We ran ωB97M-V/SMD//B3LYP-D4 with 12 explicit outer waters on aqueous [Hf(H2P2O7)(OH)2(H2O)4] (capped trigonal prismatic, singlet, ligand bound by 1 phosphoryl O, protonated at phosphoryl O ×2; ligand, in any protonation state: pyrophosphate) and found that its sum of IAO charges on the outer-shell water molecules is 0.20 e.
We ran LAK on r²SCAN geometries on a Ga atom (bonded to 6 O; 3.85 Å from the defect) at an O vacancy holding one H (charge -1; as H on metal; the missing O was bonded to 2 In and 1 Ga; nearest metals In at 1.6 Å, Ga at 1.8 Å, In at 2.5 Å, Ga at 3.1 Å and Ga at 3.3 Å) in amorphous InGaO_x (In/Ga = 1/2) (remark: such values missed their lab check; a learned potential made the glass; metals trap two of the electrons, and in HSE06 such forms are almost never as stable as charge +1) and found that its C_Q(⁷¹Ga) is 15.8 MHz.
When Y on Hf's site next to interstitial H in monoclinic HfO2 (P21/c) (net spin 1 μB at charge -1 and 0 μB at charge -2, in a metastable form at charge -2) is calculated with hybrid DFT (HSE06) (remark: one charge is never the lowest (negative U); the pair isn't bound at some charges; one charge would lose its carrier to a band; the host also self-traps holes; such values missed their lab check), the luminescence band width at 0 K for capture of a hole by the defect with charge -2 is 0.48 eV.
When one impact of a neutral 50 eV Ar atom on surface obtained by adding 13.5 F atoms per nm² to pristine Si(100) with tilted dimers in p(2×2) order (incident at 30° from the normal, on a line that passes 1.53 Å from F 1.0 Å above the top and 1.74 Å from F 0.9 Å above the top, slab at 0 K, at the moment of the greatest force on the projectile) is calculated with PBEsol on r²SCAN geometries (remark: not checked against measurements; one trajectory, not a mean), the potential energy relative to the slab at rest and the projectile at infinity is 17.17 eV.
We ran DFT (r2SCAN) on an O atom (bonded to 1 In and 2 Zn; 3.63 Å from the defect) at an O vacancy (charge +2; the missing O was bonded to 2 In, 1 Ga and 1 Zn; nearest metals In at 2.3 Å, Zn at 2.5 Å, Ga at 2.8 Å, In at 2.8 Å and Ga at 3.0 Å) in amorphous phase of In-Ga-Zn-O with 1:1:2 cation stoichiometry (remark: such values missed their lab check; a learned potential made the glass) and found that its ¹⁷O C_Q is 4.10 MHz and its quadrupolar asymmetry parameter η$_{Q}$ is 0.35.
When an O atom (bonded to 3 In and 1 Zn; 3.45 Å from the defect) at an O vacancy (charge 0; the missing O was bonded to 3 In and 1 Zn; nearest metals Zn at 1.5 Å, In at 2.1 Å, In at 2.1 Å, In at 2.6 Å and In at 3.5 Å) in amorphous phase of In-Ga-Zn-O with 2:1:1 cation stoichiometry is calculated with LAK on r²SCAN geometries (remark: such values missed their lab check; a learned potential made the glass; it may ionize in a larger cell), the ¹⁷O C_Q is 2.21 MHz.
When polar orthorhombic (Pca21) ZrO$_{2}$ with Er on 6.25% of the cation sites and compensating vacancies on 1.56% of the O sites ((111) film, equibiaxial strain -2%, one SQS realization (Zr$_{30}$Er$_{2}$O$_{63}$), lowest unconstrained path found for polarization switching in 32 f.u.) is calculated with r²SCAN+rVV10 (remark: 4f levels left out), the cell volume per cation at the saddle point is 33.69 Å3 and the calculated bandgap energy (at the transition state) is 4.10 eV.
We ran LAK ΔSCF on r²SCAN geometries on a Ga atom (neighbours O at 1.83, 1.85, 1.87 and 1.91 Å; nearest metal Ga at 3.19 Å; 2.42 Å from the defect) at interstitial H (charge +1; as a hydroxyl; nearest metals Ga at 2.3 Å, Zn at 2.3 Å, Ga at 2.4 Å, Ga at 2.5 Å and In at 2.8 Å) in amorphous phase of In-Ga-Zn-O with 1:4:1 cation stoichiometry (remark: not checked against measurements; a learned potential made the glass; without the cell's charged background, about 0.2 eV higher per unit of positive charge) and found that its ΔBE(Ga 2p) relative to the Ga mean in the defect-free film is 0.53 eV.
We ran BEEF-vdW on rev-vdW-DF2 geometries on an ordered monolayer of the thiol C7H8S (R-SH → RS* + ½ H2, R = benzyl) on bare Rh(111) (4.6 molecules per nm², 2 per cell) (remark: not checked against measurements) and found that its SAM formation energy per molecule vs the unfunctionalized surface and gas-phase precursor (negative if exothermic) is -1.63 eV and its work function Φ of the uncoated substrate is 5.36 eV.
When the gas-phase ligand exchange NbCp(CO)4 + Al(CH3)3 → Nb(CH3)(CO)4 + Al(CH3)2Cp is calculated with transition-state theory with Eckart tunneling on r²SCAN-D4//ωB97X-D3(BJ) (remark: not checked against measurements; part of the path wasn't followed, so the barrier may be higher), the log10 k$_{HPL}$ at 100 °C (k in cm³/molecule/s) is -40.8, the log10 k$_{HPL}$ at 200 °C (k in cm³/molecule/s) is -34.1, the log10 k$_{HPL}$ at 300 °C (k in cm³/molecule/s) is -30.7 and the log10 k$_{HPL}$ at 400 °C (k in cm³/molecule/s) is -28.5.
We ran PBE0-D3(BJ)/SMD//B3LYP-D4 on neutral Ga–O bond hydrolysis in GaCl$_{2}$(H$_{2}$O)–OGa(OH)$_{2}$(H$_{2}$O) (Ga$_{2}$O$_{3}$ cluster model) in water (extra explicit H2O: 3, medium: pure water, reaction: hydrolysis) (remark: this method missed its lab check; includes the metal's uptake of water; the metal may hold too few waters; forms with a further bridge, which can be much lower, were left out) and found that its Gibbs energy change ΔG for forming the prereaction complex from the separated reactants at 25 °C is -13.5 kJ/mol, its relative Gibbs free energy of the Ga–O cleavage TS at 25 °C (separated reactants = 0) is 21.3 kJ/mol and its free energy of the product complex with respect to the isolated reactants at 25 °C is -9.3 kJ/mol.
We ran HSE06-D3(BJ)//r²SCAN+rVV10 on the reaction InCl3(g) → InCl2* + Cl* (dissociative adsorption; InCl2 goes to the Ge rest atom and Cl to the Ge adatom) at an adatom and the nearest rest atom (bare Ge and bare Ge) on unpassivated Ge(111)-2×2 surface with germanium adatoms (lateral cell area of 1.66 nm²) (remark: r2SCAN+rVV10 missed its lab check on barriers; the saddle may be that of another motion) and found that its energy barrier measured from the adsorbed state is 0.28 eV, its E$_{TS}$ − E(separated reactants) is -2.01 eV and its reverse activation energy is 0.01 eV.
We ran r²SCAN on HSE06 geometries on an O vacancy defect next to substitutional Y on the Al site in α-Al$_{2}$O$_{3}$ (charge +1, spin 1/2, about C1 symmetry, nucleus: Al with 5 O at 1.75 to 1.97 Å, 3.83 Å from the atom with the most spin) and found that its ²⁷Al C$_{Q}$ is 5.58 MHz and its Voronoi spin population of the atom is 0.080 electrons.
We ran RPBE//r²SCAN+rVV10 on the etch step (*N)SiF3 + Cl(g) → *N• + SiClF3(g) (Cl• breaking the last Si-N back bond, from the Si side; once the site has reacted with 2 HF) on β-Si3N4(0001) with 6.0 F and 6.0 NH per nm² (1.50 nm² cell) (remark: not checked against measurements) and found that its desorption energy of the gaseous reaction product is -0.14 eV.
We ran r²SCAN with semicore states on an O atom (bonded to 1 In and 2 Ga at 1.83 to 2.27 Å) in amorphous phase of In-Ga-Zn-O with 3:2:1 cation stoichiometry (pristine, quenched model 4) (remark: such values missed their lab check; a learned potential made the glass) and found that its ¹⁷O C_Q is -5.62 MHz.
When N at an interstitial site in hexagonal Ti$_{2}$AlC (P6$_{3}$/mmc) (at 1 bar N$_{2}$, assuming no compound formation) is calculated with DFT (r2SCAN) (remark: not checked against measurements; beyond the dilute limit, so only a formal value), the base-10 logarithm of the solid solubility of nitrogen at 100 °C in atoms per matrix atom is 14.5, the base-10 logarithm of the solid solubility of nitrogen at 400 °C in atoms per matrix atom is 5.8 and the base-10 logarithm of the solid solubility of nitrogen at 800 °C in atoms per matrix atom is 1.8.